Calculated properties

We ran HSE06 on substitutional Ru on the Nb site (RuNb) in ilmenite-type NbLiO₃ (sublattice concentration 1/8) and found that its computed largest energy gap near the Fermi level is 3.134 eV, its computed E_gap (HOMO-LUMO) is 3.134 eV, its total spin moment per cell is 3 μ_B and its highest spin magnetic moment among all atomic sites is 1.722 μ_B. In the lab, undoped NbLiO3 (R3c) shows an optical gap of 3.8 eV (single crystal, approximate, absorption edge at 330 nm).
We ran HSE06 on Ge₇Si in No. 11 and found that its computed largest energy gap near the Fermi level is 0.482 eV and its computed E_gap (HOMO-LUMO) is 0.482 eV.